{"compound": "Heusler SnCo2Ti", "space_group": "Fm-3m", "system": "(1 1 0) surface plane, d_slab = 4.3 Å", "method": "PBE", "⟨dNN⟩ [angstrom]": 2.370, "extent of the slab's atomic coordinates along the surface normal [angstrom]": 2.718, "separation of the closest pair of atoms [angstrom]": 2.282}
{"compound": "ordered In0.5Ga0.5Te", "space_group": "P6_3mc", "system": "free-standing 2D crystal, number of layers: 2", "method": "r2SCAN+D3(BJ)", "⟨dNN⟩ [angstrom]": 2.683, "thickness between the outermost atoms [angstrom]": 14.03, "average interlayer spacing [angstrom]": 8.767}